DFT results

- chalcopyrite CuGaTe2, temperature: 300, doping: 20: a constant relaxation time in r2SCAN with spin-orbit coupling Seebeck coefficient at 300 K and an electron concentration of 10²⁰ cm⁻³ in the constant relaxation time approximation -90 uV/K, Seebeck coefficient at 300 K and a hole concentration of 10²⁰ cm⁻³ in the constant relaxation time approximation 90 uV/K
- hexagonal Ti4MoC5 (space group P63/mmc), temperature: 300, doping: 20: a constant relaxation time in r2SCAN with spin-orbit coupling Seebeck coefficient at 300 K and an electron concentration of 10²⁰ cm⁻³ in the constant relaxation time approximation -65 uV/K, Seebeck coefficient at 300 K and a hole concentration of 10²⁰ cm⁻³ in the constant relaxation time approximation -64 uV/K
- tetragonal Sr5Pb3 (space group I4/mcm), temperature: 300, doping: 20: a constant relaxation time in r2SCAN with spin-orbit coupling Seebeck coefficient at 300 K and an electron concentration of 10²⁰ cm⁻³ in the constant relaxation time approximation -18 uV/K, Seebeck coefficient at 300 K and a hole concentration of 10²⁰ cm⁻³ in the constant relaxation time approximation -7 uV/K